Computed values

According to one-shot HSE06 on r2SCAN+rVV10 orbitals and geometries, a free-standing (010) film of 6 cation layers cut from polar orthorhombic (Pca21) HfO2 (polar axis c, with 1 NH3 taken up on each face per 26 Å² cell) (remark: not checked against measurements) has a surface energy σ (mean of both faces, relative to the crystal and free NH3 at 0 K) of 1.1 J/m², a ΔE vs. bulk m-phase (P21/c) and free NH3 at 0 K of 382.9 meV per cation, a ΔE_bulk of the parent phase relative to the m-phase (P21/c) of 71.9 meV per cation and a total-energy change on adsorption per NH3 added to the pristine slab (negative if stabilizing) of -1.311 eV.

At the PBEsol on r2SCAN+rVV10 geometries level, a free-standing (100) film of 6 cation layers cut from polar orthorhombic (Pca21) ZrO2 (polar axis c, with 1 × (3 O replaced by 2 N) on each face per 26 Å² cell) (remark: not checked against measurements) shows a surface energy σ (mean of both faces, relative to the crystal and free NH3 and H2O at 0 K) of 4.7 J/m², a relative energy (references: monoclinic P21/c bulk, free NH3 and free H2O, 0 K) of 1315.2 meV per cation, a ΔE_bulk of the parent phase relative to the m-phase (P21/c) of 52.3 meV per cation, a ΔE per 3 O → 2 N substitution (vs. bare film, NH3 in, H2O out, negative if favorable) of 5.238 eV and a magnitude of the vacuum-level step across the film of 0.04 eV.

According to one-shot HSE06 on r2SCAN+rVV10 orbitals and geometries, a free-standing Hf0.5Zr0.5O2 slab (parent phase: monoclinic P21/c, orientation: (011), cation layers: 8) (Hf and Zr in alternate planes, bare) (remark: not checked against measurements) has a surface energy σ (mean of both faces) of 1.5 J/m² and a total energy relative to the bulk m-phase (P21/c) of 453.7 meV per cation.